Simulation summary

r²SCAN, intrinsic part, bands filled at 300 K gives PtSbSe (P213) a σ_SH (r2SCAN) of -218 ħ/e S/cm and a SHC for spin along the spin-current direction (r2SCAN) of 197 ħ/e S/cm. r²SCAN, on the structure from HSE06, of the electrons alone, at long wavelengths predicts that NSTa (R-3m, No. 166) has a n_r2SCAN of 2.960 and a r2SCAN birefringence of 1.372. r²SCAN predicts that Be2C2Sc (P-3m1, No. 164) has an E_f of -0.34 eV atom⁻¹. r²SCAN predicts that B2C2LiNa (P6_3/mmc, No. 194) has a clamped-ion permittivity ε_∞ computed with the r2SCAN functional of 8.57. r²SCAN gives GaSn9 (I-4, No. 82) a r2SCAN resistivity of a square wire of width 8 nm at 300 K of 75.0 μΩ cm. r²SCAN+rVV10 gives Ge2O3Rb2 (R-3m, No. 166) a net spin moment of 0.00 μB per atom. r²SCAN+rVV10 predicts that AuAlO2 (R-3m) has a rigidity modulus of 77 GPa and a Young modulus of 206 GPa. HSE gives PtSnTe (Pca21) a net spin moment of 0.00 μB per atom. r²SCAN+rVV10 predicts that Ba4SnP4 (P-43n) has a B_0 of 44 GPa. r²SCAN predicts that CaNi8F24 (Pm-3) (wavelength: 555, thickness: 200) has a smallest eigenvalue of the plasma frequency tensor of 2.28 eV, a ratio of the second-largest to the largest principal plasma energy of 1, a transparency bandwidth above the lowest plasmon energy of 0.00 eV, a reflectance at 555 nm of 4 %, a plasmonic figure of merit −ε′/ε″ at 555 nm of 0.00 and a L* value of 35. r²SCANh, of the electrons alone, at long wavelengths gives O6PoTi2 (Pbcn, No. 60) an optical refractive index of 2.562 and a birefringence δ of 0.142. r²SCAN gives wurtzite LaN (P63mc) an E_f of -1.50 eV atom⁻¹. Experimentally, LaN (Fm-3m) has a formation enthalpy of -299.4 kJ/mol, or -1.552 eV/atom (298 K).